First-principles data

rhombohedral VHf2S6 (space group R-3), (0001) biaxial strain, ε = +3%
functional: r²SCAN+D3(BJ)
density of states within about 0.2 eV of the Fermi energy: 0.408 states/eV per atom
spin polarisation of the electronic states near the Fermi level: 86.51 %
highest spin moment of any atom: 1.282 μ_B

MnAu (space group P4/mmm), on the lattice of MnPd
functional: GGA-PBEsol
mean NN distance: 2.671 Å
mean distance between the gold site and the 12 closest atoms: 2.705 Å

Cu2HgSiSe4 (space group Pmn21)
functional: GGA-PBEsol
remark: doubtful: the gap is so narrow that the bands may be crossed or inverted
calculated minimum vertical band gap: 0.024 eV

monoclinic AgSe2O5 (space group C2/c)
functional: rev-vdW-DF2
average volume per atom: 15.1 Å³ per atom

cubic CdBe3S4 (space group P-43m), cell parameters taken from Be3ZnS4
functional: GGA-PBEsol
mean NN distance: 2.126 Å
mean distance between the cadmium site and the 4 closest atoms: 2.374 Å

monoclinic C2H4P4 (space group Cc), under 3 GPa
functional: r²SCAN+D3(BJ)
remark: without LO-TO splitting
highest-frequency Γ mode without LO–TO splitting: 3119 cm^-1

tetragonal In2Mn2LaB (space group P4/mmm)
functional: r²SCAN
magnetization M: 0.92 Bohr magnetons per atom

triclinic Al3AgCu3 (space group P1), P1-type order, 42% pairs of dissimilar atoms
functional: r²SCAN+SOC
remark: doubtful: it includes the strain energy of another functional's geometry
formation energy: -0.09 eV per atom

tetragonal HgBaAsF (space group P4/nmm)
functional: vdW-DF3-opt2
average volume per atom: 23.1 Å³ per atom

rhombohedral Ga4CdSb4Se (space group R3m)
functional: GGA-PBEsol
average volume per atom: 28.5 Å³ per atom

tetragonal NiCoP (space group P4/nmm), (100) biaxial strain, ε = +1.5%
functional: SCAN
remark: doubtful: the average over energy may be far from the value at the Fermi level itself, and can even change the other way
density of states within about 0.2 eV of the Fermi energy: 0.172 states/eV per atom

rhombohedral Hg2Mg2SSe3 (space group R3m)
functional: PET-MAD-S 1.6 (machine-learned potential)
lowest zone-center optical phonon frequency (negative if imaginary): 21.40 cm^-1